First-principles data

With the Wannier-Mott model (on r2SCAN's masses and permittivity), we obtain for Ga2 Se1 Si1 in I-42d (remark: by the Wannier-Mott model) a calculated electron–hole binding energy counted in the optical gap E_opt of 0.01 eV.